First-principles data

Crystal & Symmetry & System & Method & Remark & Result \\
\hline
Nb₃TiS₆ & P6₃22, #182 & - & r2SCAN+rVV10 & - & B0 101 GPa \\
LaTmO2Te & I4mm & interstitial H & r2SCAN, against HSE06's band edges & 4f levels left out & donor level below the CBM 1.39 eV; energy of the defect's acceptor level (E_VBM = 0) 0.76 eV; ionization energy of the deepest defect level, measured from the nearer band edge 0.76 eV \\
Hf12N13 & P-1 & (212) surface & r2SCAN & - & surface energy per unit area 1.64 J m-2 \\
MnKS₂ & I4̄2d, #122 & (110)-oriented surface & r2SCAN & - & surface energy per unit area 0.40 J m-2 \\
Ga₃InSe₅ & I2₁2₁2₁, #24 & - & r2SCAN+rVV10 & - & net magnetization 0.00 μB per atom \\
perovskite NiNdO₃ & Pnma, #62 & - & r2SCAN+U & 4f moments left out & net magnetization 0.20 μB per atom \\
Be2PoTe & Pmc21 & - & r2SCAN+rVV10 & - & net magnetization 0.00 μB per atom \\
Al₃NaGe & P4/nmm, #129 & - & r2SCAN+rVV10 & - & formation energy per atom -0.10 eV atom⁻¹ \\
MgBa₄TeO₈ & Cmmm, #65 & (100)-oriented surface & band alignment in G0W0 (on r2SCAN's bands) & - & G₀W₀ ionization energy (IE) of the lowest-energy facet 4.59 eV; G0W0 electron affinity 0.02 eV \\
Ta₃Sm₂NdO₁₂ & P2₁/c, #14 & - & r2SCAN & 4f moments left out & net magnetization 0.00 μB per atom \\
HfNpC₂ & R3̄m, #166 & (101̄4)-oriented surface & RPBE & on (10−14), next to C and Np & dissociative adsorption barrier of gas-phase N₂ (RPBE) 1.16 eV \\
HfMgGe₃O₉ & P1̄, #2 & (103̄)-oriented surface & r2SCAN & - & VBM depth below vacuum 7.13 eV \\